First-principles data

amorphous Ga-Zn-O with Ga:Zn = 5:1, Ga atom (bonded to 4 O; 2.31 Å from the defect) at an O vacancy (charge +2; the missing O was bonded to 3 Ga; nearest metals Ga at 1.9 Å, Ga at 2.2 Å, Ga at 2.3 Å, Ga at 3.0 Å and Ga at 3.5 Å) by r²SCAN (remark: not checked against measurements; a learned potential made the glass; without the cell's charged background, about 0.2 eV higher per unit of positive charge; with the core hole its sign may differ) → ΔEB(Ga 1s, initial state) with respect to the pristine-film Ga average 0.15 eV, Ga 1s binding energy shift without final-state effects, relative to the same atom in the absence of the defect 0.52 eV
amorphous Ga-Zn-O with Ga:Zn = 1:2, Ga atom (with a share of the trapped electrons; neighbours O at 1.87, 1.91 and 1.93 Å; nearest metal Zn at 2.51 Å; 1.66 Å from the defect) at an O vacancy (charge 0; the missing O was bonded to 1 Ga and 3 Zn; nearest metals Zn at 1.4 Å, Ga at 1.7 Å, Zn at 1.9 Å, Zn at 2.4 Å and Zn at 3.4 Å) by r²SCAN (remark: not checked against measurements; a learned potential made the glass; with the core hole its sign may differ) → ΔEB(Ga 1s, initial state) with respect to the pristine-film Ga average 0.06 eV, Ga 1s binding energy shift without final-state effects, relative to the same atom in the absence of the defect 0.11 eV
low-density amorphous structure of InGaZnO4 at 5.53 grams per cubic centimetre, Ga atom (neighbours O at 1.83, 1.88 and 1.94 Å; H at 1.56 Å; nearest metal Zn at 3.02 Å; 1.56 Å from the defect) at an O vacancy with one H 2.7 Å away (charge -1; as H on metal; the missing O was bonded to 1 Ga and 2 Zn; the metals nearest to the vacant site are Ga at 1.4 Å, Zn at 1.8 Å, Ga at 2.9 Å, Zn at 3.4 Å and Ga at 3.7 Å) by r²SCAN (remark: not checked against measurements; a learned potential made the glass; metals trap two of the electrons, and in HSE06 such forms are almost never as stable as charge +1; without the cell's charged background, about 0.2 eV higher per unit of positive charge; with the core hole its sign may differ) → ΔEB(Ga 1s, initial state) with respect to the pristine-film Ga average 0.03 eV, Ga 1s binding energy shift without final-state effects, relative to the same atom in the absence of the defect -0.20 eV
amorphous In-Ga-O with In:Ga = 1:5, Ga atom (bonded to 5 O; 3.34 Å from the defect) at an O vacancy holding one H (charge +1; as H on metal; the missing O was bonded to 3 Ga; nearest metals Ga at 1.9 Å, Ga at 2.1 Å, Ga at 2.4 Å, Ga at 3.4 Å and Ga at 3.6 Å) by r²SCAN (remark: not checked against measurements; a learned potential made the glass; includes a lasting rearrangement of the glass; without the cell's charged background, about 0.2 eV higher per unit of positive charge; with the core hole its sign may differ) → ΔEB(Ga 1s, initial state) with respect to the pristine-film Ga average -0.09 eV, Ga 1s binding energy shift without final-state effects, relative to the same atom in the absence of the defect -0.27 eV
amorphous In-Ga oxide (In:Ga = 1:2), Ga atom (bonded to 5 O; 3.65 Å from the defect) at an O vacancy (charge +2; the missing O was bonded to 2 Ga; nearest metals Ga at 1.9 Å, Ga at 2.7 Å, Ga at 2.8 Å, In at 2.8 Å and Ga at 3.1 Å) by r²SCAN (remark: not checked against measurements; a learned potential made the glass; without the cell's charged background, about 0.2 eV higher per unit of positive charge; with the core hole its sign may differ) → ΔEB(Ga 1s, initial state) with respect to the pristine-film Ga average 0.00 eV, Ga 1s binding energy shift without final-state effects, relative to the same atom in the absence of the defect -0.02 eV
a-In–Ga–Zn–O with cation ratio In:Ga:Zn = 5:1:6, Ga atom (neighbours O at 1.79, 1.81, 1.89 and 1.92 Å; nearest metal Zn at 2.66 Å), defect-free, melt-quenched sample 6 by r²SCAN (remark: not checked against measurements; a learned potential made the glass) → ΔEB(Ga 1s, initial state) with respect to the pristine-film Ga average -0.23 eV
amorphous Ga-Zn-O with Ga:Zn = 2:1, Ga atom (bonded to 4 O; 3.67 Å from the defect) at interstitial H (charge -1; as H on metal; nearest metals Ga at 1.6 Å, Ga at 2.7 Å, Zn at 2.8 Å, Zn at 3.0 Å and Ga at 3.0 Å) by r²SCAN (remark: not checked against measurements; a learned potential made the glass; usually not the lowest form at this charge; includes a lasting rearrangement of the glass; without the cell's charged background, about 0.2 eV higher per unit of positive charge; with the core hole its sign may differ) → ΔEB(Ga 1s, initial state) with respect to the pristine-film Ga average 0.36 eV, Ga 1s binding energy shift without final-state effects, relative to the same atom in the absence of the defect 0.01 eV
amorphous In-Ga oxide (In:Ga = 1:1), Ga atom (bonded to 5 O; 3.33 Å from the defect) at interstitial H (charge -1; as H on metal; nearest metals In at 1.8 Å, In at 2.2 Å, In at 2.5 Å, Ga at 3.0 Å and Ga at 3.2 Å) by r²SCAN (remark: not checked against measurements; a learned potential made the glass; usually not the lowest form at this charge; without the cell's charged background, about 0.2 eV higher per unit of positive charge; with the core hole its sign may differ) → ΔEB(Ga 1s, initial state) with respect to the pristine-film Ga average -0.07 eV, Ga 1s binding energy shift without final-state effects, relative to the same atom in the absence of the defect -0.05 eV
a-In–Ga–Zn–O with cation ratio In:Ga:Zn = 3:1:2, Ga atom (neighbours O at 1.87, 1.92, 1.96 and 2.02 Å; H at 1.73 Å; nearest metal In at 3.03 Å; 1.73 Å from the defect) at interstitial H (charge -1; as H on metal; nearest metals Ga at 1.7 Å, In at 1.9 Å, In at 2.3 Å, Zn at 3.2 Å and Ga at 3.5 Å) by r²SCAN (remark: not checked against measurements; a learned potential made the glass; usually not the lowest form at this charge; without the cell's charged background, about 0.2 eV higher per unit of positive charge; with the core hole its sign may differ) → ΔEB(Ga 1s, initial state) with respect to the pristine-film Ga average 0.28 eV, Ga 1s binding energy shift without final-state effects, relative to the same atom in the absence of the defect 0.00 eV
amorphous In-Ga-Zn oxide (In:Ga:Zn = 3:2:1), Ga atom (bonded to 5 O; 3.06 Å from the defect) at interstitial H (charge -1; as H on metal; nearest metals In at 1.8 Å, Ga at 2.5 Å, Zn at 2.7 Å, In at 3.0 Å and Ga at 3.1 Å) by r²SCAN (remark: not checked against measurements; a learned potential made the glass; usually not the lowest form at this charge; without the cell's charged background, about 0.2 eV higher per unit of positive charge; with the core hole its sign may differ) → ΔEB(Ga 1s, initial state) with respect to the pristine-film Ga average -0.19 eV, Ga 1s binding energy shift without final-state effects, relative to the same atom in the absence of the defect -0.22 eV
a-In–Ga–Zn–O with cation ratio In:Ga:Zn = 1:4:1, Ga atom (bonded to 4 O; 3.79 Å from the defect) at an O vacancy (charge +2; the missing O was bonded to 3 Ga; nearest metals Ga at 2.4 Å, Ga at 2.8 Å, Ga at 2.9 Å, Ga at 3.2 Å and Ga at 3.3 Å) by r²SCAN (remark: not checked against measurements; a learned potential made the glass; includes a lasting rearrangement of the glass; without the cell's charged background, about 0.2 eV higher per unit of positive charge; with the core hole its sign may differ) → ΔEB(Ga 1s, initial state) with respect to the pristine-film Ga average -0.40 eV, Ga 1s binding energy shift without final-state effects, relative to the same atom in the absence of the defect -0.26 eV
amorphous In-Ga oxide (In:Ga = 2:1), Ga atom (bonded to 4 O; 2.86 Å from the defect) at interstitial H (charge +1; as a hydroxyl; nearest metals Ga at 2.4 Å, In at 2.6 Å, Ga at 2.9 Å, In at 2.9 Å and In at 3.1 Å) by r²SCAN (remark: not checked against measurements; a learned potential made the glass; without the cell's charged background, about 0.2 eV higher per unit of positive charge; with the core hole its sign may differ) → ΔEB(Ga 1s, initial state) with respect to the pristine-film Ga average 0.04 eV, Ga 1s binding energy shift without final-state effects, relative to the same atom in the absence of the defect 0.08 eV